With hybrid DFT (HSE06), we obtain for Ga on Hf's site in HfZrO4 (Pc) (polar orthorhombic phase, Hf and Zr in alternate (001) planes, charge -2, spin 1/2, about C1 symmetry, nucleus: Ga with 3 O at 1.96 to 2.12 Å, part of the defect and with the most spin) (remark: this charge is never the stable one; the isotropic part lacks core polarization) a gallium-69 contact hyperfine constant of 7696 MHz and a ⁶⁹Ga anisotropic hyperfine parameter b (A∥ = a + 2b) of 39.0 MHz.
With hybrid DFT (HSE06), we obtain for manganese on the gallium site (Mn_{Ga}) in wurtzite GaN (P6_3mc, hexagonal) (charge -1, spin 5/2, about C3v symmetry, nucleus: Ga with 4 N at 1.90 to 1.96 Å, 3.19 Å from the atom with the most spin, mean of 6 alike) (remark: the isotropic part lacks core polarization) a gallium-69 contact hyperfine constant of 8.42 MHz and a ⁶⁹Ga anisotropic hyperfine parameter b (A∥ = a + 2b) of 0.56 MHz.
Calculations on a nitrogen–vacancy defect pair (N_{O}–V_{Ga}) in β-Ga2O3 (charge -1, spin 1/2, on the Ga site with 4 O at a mean 1.84 Å and the O site with 3 Ga at a mean 1.87 Å, about C1 symmetry, nucleus: Ga with 5 O at 1.92 to 2.01 Å and 1 N at 2.12 Å, part of the defect, 2.12 Å from the atom with the most spin) with DD-PBE0 on HSE06 geometries (remark: this charge is never the stable one; the isotropic part lacks core polarization) yield a gallium-69 contact hyperfine constant of -51.8 MHz and a ⁶⁹Ga anisotropic hyperfine parameter b (A∥ = a + 2b) of -0.50 MHz.
Calculations on a gallium–iron defect pair (Ga_{Si}–Fe_{i}) in diamond cubic Si (charge 0, spin 3/2, about C3v symmetry, nucleus: Ga with 4 Si at 2.33 to 2.44 Å and 1 Fe at 2.49 Å, part of the defect, 2.49 Å from the atom with the most spin) with PBEsol on HSE06 geometries (remark: the isotropic part lacks core polarization) yield a gallium-69 contact hyperfine constant of -10.1 MHz and a ⁶⁹Ga anisotropic hyperfine parameter b (A∥ = a + 2b) of -3.92 MHz.
With DD-PBE0 on HSE06 geometries, we obtain for cobalt on the gallium site (Co_{Ga}) in ZnGaInO4 (P2/m, monoclinic) (Ga and Zn ordered in rows, charge 0, spin 2, about Cs symmetry, nucleus: Ga with 5 O at 1.88 to 2.10 Å, 3.08 Å from the atom with the most spin) (remark: the isotropic part lacks core polarization) a gallium-69 contact hyperfine constant of -7.91 MHz and a ⁶⁹Ga anisotropic hyperfine parameter b (A∥ = a + 2b) of 0.46 MHz.
Calculations on a vacancy of As next to interstitial H in zinc-blende GaAs (F-43m) (charge -1, spin 1/2, about C1 symmetry, nucleus: Ga with 1 H at 1.58 Å and 3 As at 2.44 to 2.47 Å, 3.92 Å from the atom with the most spin) with hybrid DFT (HSE06) (remark: this charge is never the stable one; the isotropic part lacks core polarization) yield a gallium-69 contact hyperfine constant of 124 MHz and a ⁶⁹Ga anisotropic hyperfine parameter b (A∥ = a + 2b) of 7.60 MHz.
Calculations on a vacancy–vacancy defect pair (V_{Ga}–V_{P}) in cubic GaP (charge -1, spin 1/2, about Cs symmetry, nucleus: Ga with 4 P at 2.36 to 2.38 Å, 3.75 Å from the atom with the most spin, mean of 2 alike) with DD-PBE0 on HSE06 geometries (remark: this charge is never the stable one; the isotropic part lacks core polarization) yield a gallium-69 contact hyperfine constant of 43.5 MHz and a ⁶⁹Ga anisotropic hyperfine parameter b (A∥ = a + 2b) of 2.69 MHz.